Computed values

hybrid DFT (HSE06) predicts that Pt on the Si site (Pt(Si)) in zinc-blende Ge0.5Si0.5 (remark: unreliable, as a larger cell changes the relaxation energy greatly) has a mean phonon energy (hole capture at charge -1) of 30 meV.